Cd4Se3Te (Cm), +2.25% shear strain between [010] and [100]
functional: r2SCAN
calculated minimum direct band gap: 0.802 eV

C₄Si₃Sn (P4̄3m), at 4 GPa
functional: GW (G0W0 from PBE)
calculated minimum direct band gap: 2.502 eV

SiGe (R3m)
functional: PBE
calculated minimum direct band gap: 0.631 eV

In6MoO12 (R-3)
functional: PBE
calculated minimum direct band gap: 2.280 eV